crystal & space group & case & theory & E$_{surf}$ [J/m2] \\
\hline
(111) Zr$_{2}$Zn$_{2}$In surface & Cmmm & - & r²SCAN & 1.57 \\
MgSc16Ge7Se32 & P-43m & (100) surface & r²SCAN & 0.36 \\